Computed values

1. MgPd14Zn [P4/mmm]: r²SCAN color coordinate L* 86, redness (a*) 1, CIELAB b* (+ yellow, − blue) 4, C* (CIELAB color) 4
2. Ga$_{2}$Al$_{2}$Sn [I4/mmm]: r²SCAN color coordinate L* 93, redness (a*) -1, CIELAB b* (+ yellow, − blue) 0.00, C* (CIELAB color) 1